DFT results

With PET-OMat-S (machine-learned potential), we obtain for a two-dimensional structure of CrPt<sub>3</sub>Se<sub>8</sub> (remark: not the ground state; doubtful: the cell and its end members may not have kept one structure) an energy of mixing from CrSe2 and PtSe2 as such sheets of 35.09 meV/atom.